DFT results

r2SCAN0, of the electrons alone, at long wavelengths run on yttrium orthoaluminate in Pnma finished: optical anisotropy Δn = 0.024, refractive index = 1.886 [lab value: size of the birefringence 0.017 (single crystal, at 589 nm), refractive index 1.938 (orthorhombic, single crystal, at 589 nm, birefringent)]